DFT results

α-cristobalite SiO2(101) with 4.9 Q³ silanols/nm², surface O atom (bonded to H and Si, and to Hf of the adsorbate; donating an H bond to O; level with the adsorbate-free surface's top heavy atom) beside the adsorbed product of the step O-HfCl3* + H2S → O-HfCl2(SH)* + HCl (earlier: HfCl4 binds at O-H and loses Cl as HCl), θ = 0.61 nm⁻² | r2SCAN+rVV10 (remark: the product may have lower forms) | bond length O-H 0.98 Å | bond length O-Si 1.68 Å | bond length O-Hf (to the adsorbate) 2.35 Å | hydrogen-bond length from H to its acceptor (donated to O) 2.27 Å